Simulation summary

Crystal  Space group  Method  Remark  Mixing energy relative to Sr2SI2 and Sr2SeI2 in the P-3m1 structure [meV per atom]
Sr4SeSI4  C2/m, No. 12  PBEsol+D3  doubtful: it includes the strain energy of another functional's geometry  2.024